Simulation summary

DFT (r2SCAN) run on Al1 B4 Nb1 (Immm, No. 71) finished: ε′(633 nm) = 1.0, dielectric loss factor ε″ at 633 nm wavelength = 16